Simulation summary

crystal; symmetry; system; functional; remark; result
HF/InP(110) (8.2 molecules nm⁻² adsorbed on the clean surface); -; removal of one surface atom as InF3(g), 1.47 nm² surface cell; HSE06//r2SCAN+rVV10; "not checked against measurements; a rebuilt layer, which a real surface needn't reach; an upper bound"; removal energy (at the easiest site found, with any ligands taken from the surface) 3.03 eV
Rh(C2H4)2Cp adsorbed on Al/Rh-terminated RhAl(110); -; -; optB88-vdW//rev-vdW-DF2; the same calculation in rev-vdW-DF2 missed its lab check; "formation energy (against Rh(C2H4)2Cp(g)) -0.84 eV; formation energy (against Rh(s), CH4(g) and H2(g)) 9.52 eV"
Hf0.5Zr0.5O2 (Pca2₁) doped with Ce at 6.25% of the cation sublattice; -; -2% biaxially strained (111) film, disorder represented by a single Hf15Zr15Ce2O64 SQS, concerted polarization flip along the tetragonal pathway; PBEsol; "the same calculation in r2SCAN+rVV10 missed its lab check; real films switch at far lower fields"; "intrinsic coercive field from the path's steepest slope (forward) 8.9 MV/cm; intrinsic coercive field from the path's steepest slope (backward) 9.9 MV/cm"
Al7N8Sc; Cm; substitutional Zn on the Al site, alloy with ordered site occupancy, 2a crystallographic site with 4 adjacent nitrogen atoms, 1.91 Å away on average, μ_i set to the energy per atom of each pure element; HSE06; not checked against measurements; "formation energy with Fermi level in mid gap 3.09 eV; most stable charge with Fermi level in mid gap -1 e; formation energy with Fermi level at valence band top (charge 0) 4.76 eV; formation energy with Fermi level at valence band top (charge -1) 5.78 eV"
c-Si; -; substitutional Re, global-minimum configuration found for each charge state; HSE06; -; "transition level above the valence band top at a hydrostatic volume change of -1.5% (0/-1) 0.450 eV; transition level above the valence band top at a hydrostatic volume change of +1.5% (0/-1) 0.473 eV; transition level above the valence band top at -2% biaxial strain in the (001) plane in the most favourable orientation (0/-1) 0.391 eV; transition level above the valence band top at +2% biaxial strain in the (001) plane in the most favourable orientation (0/-1) 0.343 eV; transition level above the valence band top at -1% strain under uniaxial stress along [110] in the most favourable orientation (0/-1) 0.394 eV; transition level above the valence band top at +1% strain under uniaxial stress along [110] in the most favourable orientation (0/-1) 0.432 eV"
non-crystalline In–Ga–Zn oxide with [In]:[Ga]:[Zn] = 2:1:1; -; "In atom (bonded to 7 O; 2.96 Å from the defect) at interstitial H (charge -1; as a hydroxyl; nearest metals Zn at 2.3 Å, In at 2.6 Å, In at 2.7 Å, In at 3.0 Å and In at 3.0 Å)"; LAK on r2SCAN geometries; "such values missed their lab check, which had only other elements; a learned potential made the glass; it may ionize in a larger cell; metals trap two of the electrons, and in HSE06 such forms are almost never as stable as charge +1; the sign means little, as η is near 1"; quadrupole coupling C_Q of ¹¹⁵In -168 MHz
H_i point defect near the interface of a-HfO2 on a-SiO2; -; site in a-SiO2 at 4.0 Å from interface no. 2, bound to 1 O in the +1 state and to 1 Si in the -1 state; HSE06; "one site in one model; includes a wider rearrangement of the stack; its depth differs with its charge; this method missed its lab check; includes rebonding"; mass-weighted displacement ΔQ between the charge states (+1/-1) 22.7 amu^½ Å
self-supporting (001)-cut sheet of tetragonal anatase (I41/amd) TiO2 made up of 6 layers of cations; -; 2×2 lateral supercell (A = 57 Å²), top and bottom surfaces each carrying 6 HF; LDA on r2SCAN+rVV10 geometries; "not checked against measurements; some molecules are loosely bound and turn easily; sensitive to the arrangement of H"; magnitude of the difference between its faces' vacuum levels 0.00 eV
third transition state in the aqueous cleavage of the Si-Si bond of Si(SiH3)F2-SiH3 (a cluster model of silicon) by water (helped by F⁻); -; "3 further explicit waters, etchant at 1 mol/L, associative path; at this point: H transfer"; B3LYP-D4/C-PCM; -; "Si-Si distance (bond to the leaving group) 4.175 Å; magnitude of the imaginary frequency 560 cm-1"
Gd- and F-doped o-HfO2 (Pca2₁), Gd on 3.12% of cation sites and F on 1.56% of anion sites; -; fully relaxed, single Hf31GdO63F SQS; r2SCAN; not checked against measurements; mean optical permittivity 4.66
an isolated pair of neutral W atoms; -; lowest electronic state found, relative to the separate atoms; scalar-relativistic ωB97M-V; not checked against measurements; "interaction energy (0.45 Å apart) 7238.3 eV; interaction energy (0.5 Å apart) 5084.2 eV; interaction energy (0.6 Å apart) 2569.9 eV; interaction energy (0.7 Å apart) 1381.3 eV; interaction energy (0.8 Å apart) 777.2 eV; interaction energy (0.9 Å apart) 448.2 eV"
bare Pt(111); -; "MoO2Cl2 adsorbed on a full inhibitor layer of ethanol (bound by EtOH → C2H5O* + ½ H2; 4.2 per nm²), less one molecule per cell,, 1.67 nm² cell"; r2SCAN+rVV10; -; "shortest distance from the molecule's Mo to an inhibitor's O 2.17 Å; shortest distance from the molecule's Cl to the surface's Pt 2.56 Å; height of the precursor's Mo above the undisturbed layer's top heavy atom 1.1 Å; net Bader charge of the adsorbed molecule -0.03 e"
aniline adsorbed on bare α-quartz SiO2(0001), closed by siloxane bridges; -; 0.70 intact molecules per nm²; ωB97M-V//r2SCAN+rVV10; not checked against measurements; adsorption energy (negative if bound) -0.59 eV
Mo((CH3)3CNH2)(NH) adsorbed on Mo/N-terminated β-Mo2N(001); -; -; rev-vdW-DF2; -; "net Bader charge on the adsorbate -0.14 e; work function change on adsorption (one adsorbate per 1.08 nm²) -1.25 eV; highest harmonic wavenumber of the adsorbate 3387 cm-1"
Zn/Si co-substituted wurtzite GaN with cation-site fractions of 12.5% Zn and 12.5% Si; -; unstressed single-domain crystal, disorder represented by a single Ga36Zn6Si6N48 quasirandom cell; PBEsol; not checked against measurements; "elastic constant C11 336 GPa; elastic constant C12 128 GPa; elastic constant C13 96 GPa; elastic constant C33 372 GPa; elastic constant C44 89 GPa"
an isolated pair of neutral Se and Os atoms; -; lowest electronic state found, head-on collision, by centre-of-mass energy; scalar-relativistic r2SCAN; not checked against measurements; "distance of closest approach (at 300 eV) 0.916 Å; distance of closest approach (at 1000 eV) 0.679 Å; distance of closest approach (at 3000 eV) 0.503 Å"